Y4AuAl3 in P4/mmm, neutral Y interstitial, 32-atom cell by r²SCAN (remark: doubtful) -> density of states N(E) averaged over approximately E_F ± 0.4 eV 0.617 states/eV per atom